reaction AlF(g) → Al(g) + F(g) by B2GP-PLYP-D3(BJ)//ωB97X-D3(BJ) (remark: not checked against measurements) -> ΔE_diss(0 K) 6.89 eV
LaCuGe2 [Cmcm], r2SCAN structure, axes c < a < b by DFT-HSE06 -> Fermi velocity averaged over the Fermi surface 8.13 ×10⁵ m/s
gas-phase reaction [Sc(tBu)3]2 → 2 Sc(tBu)3 by ωB97M-V//PBE0-D3(BJ) (remark: not checked against measurements; the functionals disagree widely; a species has a lower, rearranged form) -> heat of dissociation at 298 K 131.4 kJ mol⁻¹, Δ_rG (298 K, 1 bar) 56 kJ mol⁻¹, Δ_rG (500 K, 1 bar) 7 kJ mol⁻¹, Δ_rG (700 K, 1 bar) -41 kJ mol⁻¹
Li₅Ni₃N₃ [P6̄2m] by r2SCAN + Boltzmann transport (remark: this method missed its lab check) -> λ_a at 295 K, electron mean free path from (ρλ)_a/ρ_ph,a 40.8 nm, phonon-limited electron mean free path at 295 K along the c axis, calculated as ρλ divided by the phonon-limited resistivity 42.9 nm, current-weighted electron mean free path along the a axis at 295 K 43.3 nm, λ_e along c (current-weighted, T = 295 K) 43.8 nm
first intermediate in the aqueous cleavage of the B-O bond of B(OH)F-OSi(OH)3 (a cluster model of borosilicate glass) by water (helped by H3PO4), 3 further explicit waters, etchant at 1 mol/L, associative path; at this point: adduct by B3LYP-D4/C-PCM -> distance between the central B and the leaving O 1.427 Å
4H-SiC, native silicon interstitial, 4H polytype, charge -1, spin 1/2, about C1 symmetry, nucleus: Si with 2 C at 1.84 to 1.87 Å and 4 Si at 2.04 to 2.55 Å, part of the defect, 2.04 Å from the atom with the most spin by DFT-HSE06 (remark: this charge is never the stable one; rough, as it's sensitive to the k-mesh; the isotropic part lacks core polarization) -> isotropic ²⁹Si hyperfine parameter A_iso 2.31 MHz, ²⁹Si anisotropic hyperfine parameter b (with A∥ = a + 2b) -4.43 MHz
wurtzite AlN, silver-for-aluminum substitution, each chemical potential set to the energy per atom of the pure element by r2SCAN with HSE06 band edges (remark: not converged with the cell's size; not checked against measurements) -> defect formation energy with E_F halfway between the VBM and CBM 7.39 eV, lowest-formation-energy charge state at midgap -2 e
amorphous MgSiO3, reaction Mg-O + HF → Mg-F + H-O of one molecule with one Mg-O bond, at one 2.02 Å bond picked for a low product, with the attacked Mg bonded to 5 O, and the leaving O to 1 Si and 2 Mg at angles of 91° and 137° to the bond by r2SCAN+rVV10 (remark: barely checked against measurements; a learned potential made the glass; other bonds change too; probably about 0.2 eV too low, to judge by coupled cluster on molecules; the search is unsure in glasses with a metal; a higher saddle may lie on the way) -> reaction barrier measured from the molecule's most stable state beside the bond 1.03 eV
amorphous In-Ga-Zn oxide (In:Ga:Zn = 1:1:4), In atom (bonded to 5 O; 3.45 Å from the defect) at interstitial H (charge +1; as a hydroxyl; nearest metals Zn at 2.4 Å, Zn at 2.4 Å, Zn at 2.5 Å, Zn at 2.7 Å and Zn at 2.8 Å) by LAK on r2SCAN geometries (remark: such values missed their lab check, which had only other elements; a learned potential made the glass; the sign means little, as η is near 1) -> C_Q (e²qQ/h) of ¹¹⁵In -169 MHz
amorphous SiO₂ surface with OSiMe3 and OH coverages of 2.1 and 2.1 nm⁻², respectively, etch step (*O)3Si(OH) + HCl(g) → (*O)2SiCl(OH) + *OH (HCl breaking the Si-O back bond), Si site, reactant r(Si-O) = 1.61, 1.61, 1.62, 1.65 Å, rupture of the 1.65 Å bond, A_cell = 1.45 nm² by r2SCAN+rVV10 (remark: one patch of a glass that a learned potential made; one site of one small amorphous model; the reference surface relaxed to a lower form) -> vacuum-referenced highest occupied eigenvalue of the slab prior to the step -6.97 eV, lowest unoccupied level of the slab relative to the vacuum level before reaction -1.28 eV, out-of-plane dipole change per cell at the transition state (relative to the surface before reaction, positive outwards) -0.03 e Å
solid Cu(C5H2F7N2)2 (C5H2F7N2 has SMILES N=C(C(F)=C([NH-])C(F)(F)F)C(F)(F)F), 4 formula units per primitive cell of the P21/c molecular crystal by rev-vdW-DF2 -> average copper–nitrogen bond length 1.948 Å, shortest non-bonded F...H distance between molecules 2.23 Å, shortest non-bonded F...C distance between molecules 3.00 Å, nearest F–F distance between neighbouring molecules 2.78 Å, shortest non-bonded Cu...F distance between molecules 3.29 Å
gaseous GeClBr2, name: dibromochlorogermyl radical by binary-encounter-Bethe (BEB) theory on Hartree-Fock orbitals with an ωB97M-V threshold (remark: not checked against measurements) -> electron-impact TICS at 70 eV 13.6 Å², electron-impact TICS at 100 eV 12.8 Å², electron-impact TICS at 200 eV 9.61 Å², electron-impact TICS at 500 eV 5.38 Å², electron-impact TICS at 1000 eV 3.20 Å²
individual Sn atom on a free-standing 1H-MoS₂ membrane with a defect cut from its upper face by removing one Mo and three S atoms bonded to it by RPBE on r2SCAN+rVV10 geometries (remark: not checked against measurements; leaving the opening costs more) -> top-to-bottom penetration barrier (E_b) from the as-landed adsorbed state 0.53 eV, penetration barrier from below, relative to the landing site 0.86 eV
interstitial F at the Σ9(221)[11̄0] STGB in CsCl-type NiAl, solute coverage 4.06 atoms/nm² by DFT-r2SCAN (remark: a lower structure may exist) -> shortest fluorine-aluminum distance 1.86 Å, shortest fluorine-nickel distance 2.36 Å, net atomic charge of the F solute from Bader analysis -1.07 e, change in grain boundary normal expansion with respect to the clean boundary 0.22 Å
CH₃I adsorbed on the Si-terminated Mo₃Si(110) surface by rev-vdW-DF2 -> nearest surface Mo distance from adsorbate I 2.88 Å, adsorbate C–H bond length 1.09 Å, adsorbate C–I bond length 2.18 Å
CoClBr⁻(g) → CoCl⁻(g) + Br(g) by ωB97M-V//ωB97X-D3(BJ) (remark: not checked against measurements) -> dissociation energy D_0 4.75 eV
NH₂/NH-terminated amorphous Si₃N₄ (4.3 NH₂/nm², 4.3 NH/nm²), reaction N-H* + SiH2(NEt2)2 → N-SiH2(NEt2)* + HNEt2 (SiH2(NEt2)2 = bis(diethylamino)silane), surface cell area 2.33 nm², p = 10 Pa by transition-state theory on rev-vdW-DF2//r2SCAN+rVV10 (remark: this method missed its lab check on sticking probabilities; its edge-sharing tetrahedra may be unusually reactive; one patch of a glass that a learned potential made; the slab has a lower form) -> log10(r_net / s⁻¹) per site at 150 °C, competing reactions neglected -9.3, log10(r_net / s⁻¹) per site at 250 °C, competing reactions neglected -8.1, log10(r_net / s⁻¹) per site at 350 °C, competing reactions neglected -7.4, log10(r_net / s⁻¹) per site at 450 °C, competing reactions neglected -6.8
cleavage of the Ge–Si bond by aqueous HF₂⁻ in the Ge(SiH₃)(OH)₂-SiH₃ cluster model of SiGe, 2 additional explicit water molecules, 1 M etchant, associative mechanism by B3LYP-D4/C-PCM (remark: this method missed its lab check; ωB97M-V's barriers for Ge and SiGe are far above those from measured etch rates) -> G(top) − G(bottom) at 25 °C for the two points that set the ωB97M-V barrier 148.5 kJ mol⁻¹
H-terminated Si(100)-(2×1), one H per surface dimer atom, reaction Si-H* + MoCl5 → Si-Cl* + MoHCl4 at a full inhibitor layer of butylphosphonic acid (bound by BuPO3H2 + H* → PC4H10O3* + H2; 5.1 per nm²), surface cell area 1.18 nm², p = 10 Pa by transition-state theory on r2SCAN+rVV10 (remark: not checked against measurements; a surface atom is drawn up, over an unknown barrier; from a constrained structure, not a true saddle; other bonds change too; the final products' energy is unknown; with estimated vibrations) -> log10(r_net / s⁻¹) per site at 250 °C, competing reactions neglected -23.1, log10(r_net / s⁻¹) per site at 400 °C, competing reactions neglected -18.0, log10(r_net / s⁻¹) per site at 550 °C, competing reactions neglected -14.8
YGa₂ [P6/mmm], relaxed using the r2SCAN functional by HSE06 + Boltzmann transport with a constant mean free path (remark: not checked against measurements; the lattice has imaginary phonons at 295 K in one or more functionals) -> orbital contribution to the transverse MR ratio (3-axis avg., B·λ = 100 T·nm) 0.64 %, orbital contribution to the transverse MR ratio (3-axis avg., B·λ = 1000 T·nm) 24 %, orbital Δρ/ρ (B ∥ I, three-axis average, Bℓ = 100 T nm) 0.26 %, orbital Δρ/ρ (B ∥ I, three-axis average, Bℓ = 1000 T nm) 12 %
a-InGaZnO₄ (cooling rate 3 K/ps), In atom (neighbours O at 2.03, 2.04, 2.13, 2.34 and 2.54 Å; nearest metal Zn at 3.28 Å; 2.59 Å from the defect) at an O vacancy (charge +1; the missing O was bonded to 1 In, 1 Ga and 2 Zn; nearest metals Ga at 1.8 Å, Zn at 2.1 Å, Zn at 2.5 Å, In at 2.6 Å and Ga at 3.5 Å) by HSE06 on r2SCAN geometries (remark: not checked against measurements; a learned potential made the glass; it may ionize in a larger cell; this method's Ga and In couplings were 30 to 70% too small in two measured radicals; the isotropic part lacks core polarization; this form is never the stable one in HSE06) -> ¹¹⁵In isotropic hyperfine coupling constant 92.0 MHz, smallest-magnitude principal value of the ¹¹⁵In hyperfine tensor 90.0 MHz, second-strongest principal hyperfine coupling to the indium-115 nucleus 91.0 MHz, ¹¹⁵In HFCC (largest-magnitude principal component) 95.0 MHz
two-atom system of uncharged Li and V in free space, lowest-energy state found, separate α and β spatial orbitals by scalar-relativistic CCSD(T) (remark: less sure, as one determinant describes the pair poorly; unlike r2SCAN's) -> excess of α over β electrons at an interatomic distance of 1.6 Å 4
adsorbed Mo(C₆H₆)₂ on the Si₀.₅Ge₀.₅(100)-2×1 surface with singly H-terminated dimers (one H per dimer atom), associative (non-dissociative) adsorption at 0.82 nm⁻² by r2SCAN+rVV10 (remark: the gap nearly closes, so it's sensitive to the cell and method; one random arrangement of the alloy) -> E_def,surf 0.00 eV, molecular deformation energy on adsorption 0.01 eV, interaction energy of the deformed adsorbate and surface -0.60 eV, E_ads,nl (nonlocal dispersion part of the adsorption energy) -0.46 eV
the reaction Rh(acac)3* + O* → Rh(CH3C(O)CHC(CH2)O)(acac)2* + OH* on Rh(211), acac: acetylacetonate by harmonic transition-state theory on optB88-vdW//rev-vdW-DF2 (remark: the same calculation in rev-vdW-DF2 missed its lab check on barriers) -> lg(k_f/s⁻¹) at 200 °C, site-normalised, unit coverages 0.2, lg(k_f/s⁻¹) at 300 °C, site-normalised, unit coverages 2.2, lg(k_f/s⁻¹) at 400 °C, site-normalised, unit coverages 3.6, log10 of the reverse reaction rate per site in s⁻¹ at unit coverages and 300 °C -13.4
wurtzite AlN with Fe on 4.17% of the cation sites, stress-free, one quasi-random Al46Fe2N48 cell by DFT-HSE06 (remark: the same calculation in r2SCAN+rVV10 missed its lab check) -> kt2 (electromechanical coupling) 6.7 %
amorphous phase of In-Ga-Zn-O with 1:2:1 cation stoichiometry, O atom (bonded to 1 In, 1 Ga and 2 Zn; 2.68 Å from the defect) at an O vacancy (charge +2; the missing O was bonded to 1 In, 1 Ga and 1 Zn; nearest metals Zn at 2.1 Å, Ga at 2.7 Å, In at 2.9 Å, Zn at 3.4 Å and Ga at 3.5 Å) by DFT-r2SCAN (remark: such values missed their lab check; a learned potential made the glass; includes a lasting rearrangement of the glass; the sign means little, as η is near 1) -> C_Q (e²qQ/h) of ¹⁷O -2.40 MHz, η_Q 0.90
a-TiO₂ with an OH site density of 4.1 sites/nm², reaction [C4H9S]* + HfCl4 → Cl* + [C4H9S]HfCl3 at a full inhibitor layer of butanethiol (bound by BuSH + OH* → C4H9S* + H2O; 2.7 per nm²), surface cell area 1.46 nm², p = 10 Pa by transition-state theory on HSE06-D3(BJ)//r2SCAN+rVV10 (remark: not checked against measurements; in the adsorbed product the ligand only bridges to the surface; no saddle was found; one patch of a glass that a learned potential made; the product can fall back, so it assumes a further step that takes 1 s; the products lie above the transition state; with estimated vibrations) -> log10(r_net / s⁻¹) per site at 150 °C, competing reactions neglected -9.3, log10(r_net / s⁻¹) per site at 250 °C, competing reactions neglected -7.1, log10(r_net / s⁻¹) per site at 350 °C, competing reactions neglected -3.0
aqueous half-reaction [Cu(OH)3(H2O)2]⁻ + H⁺ + e⁻ ⇌ [Cu(OH)2]⁻ + 3 H2O by PBE0-D3(BJ)/SMD//B3LYP-D4 with 12 explicit outer waters (remark: the method's mean absolute error on like measurements is 0.19 V) -> standard electrode potential relative to the standard hydrogen electrode (SHE) 0.59 V
hydroxylated α-Al₂O₃(0001) surface (15.3 bridging OH nm⁻²), reaction O-H* + SiCl4 → O-SiCl3* + HCl (first ligand exchange), cell cross-section 1.37 nm² parallel to the surface by r2SCAN+rVV10 (remark: not checked against measurements) -> adsorption energy before reaction (negative if bound) -0.45 eV, net reaction energy including product desorption, from separated reactants to separated products -0.35 eV, energy of the separated products relative to the separated reactants, at the best site found -0.50 eV
V_O near the m-HfO₂(001)/a-SiO₂ interface, 2.2 Å into the amorphous SiO2 from interface 1, total charge 0, reaction: among the atoms of Si-Si + HF, a step that breaks Hf-F, O-Si, Si-F, Si-O and Si-H and forms Si-H and Si-F by RPBE + transition-state theory with a kT/h prefactor (remark: one path at one site in one model; a more direct path may be much lower; not checked against measurements) -> log10 of the forward rate constant (s⁻¹) from the ZPE-corrected barrier at 125 °C -7.8, log10 of the forward rate constant (s⁻¹) from the ZPE-corrected barrier at 400 °C 0.9, base-10 logarithm of the reverse rate constant (s⁻¹) including zero-point energy at 125 °C 8.4, base-10 logarithm of the reverse rate constant (s⁻¹) including zero-point energy at 400 °C 10.5
two-atom system of uncharged Fe and As in free space, lowest-energy state found, zero impact parameter, as a function of c.m. collision energy by scalar-relativistic r2SCAN (remark: not checked against measurements) -> classical turning point at 1 eV 1.696 Å, classical turning point at 3 eV 1.613 Å, classical turning point at 10 eV 1.448 Å, classical turning point at 30 eV 1.246 Å, classical turning point at 100 eV 1.000 Å, classical turning point at 300 eV 0.780 Å
AuAl₂ [Fm3̄m], gold monovacancy by RPBE + dilute-defect thermodynamics (remark: not checked against measurements) -> effective defect formation energy in the stoichiometric compound at low temperature 1.87 eV